DFT results

TaRuCo2 (P4/mmm, no. 123) was studied in DFT (PBE), where its unit cell dimension a equals 3.740 Å, its cell length c equals 3.717 Å, its crystallographic density D_x equals 12.77 g/cm3, its mean nearest-neighbour distance equals 2.637 Å, its smallest first-neighbour distance of cobalt equals 2.637 Å and its longest center-to-vertex distance in the Co coordination polyhedron equals 2.645 Å.
VSeTe (P-3m1) (P-3m1 order with 25% unlike pairs) was studied in PBE+D3(BJ), where its cell volume per atom equals 21.7 Å³ per atom.
FeP (F-43m) was studied in DFT (PBEsol), where its mean density of states in a window of roughly ±0.2 eV centred on E_F equals 0.664 states/eV per atom and its average Fermi velocity equals 4.023 10⁵ m/s.
Within DFT (PBEsol), AgCuIn2 (Pmm2) (at 4 GPa) is found to have a mean density of states in a window of roughly ±0.2 eV centred on E_F of 0.273 states/eV per atom and an average Fermi velocity of 9.522 10⁵ m/s.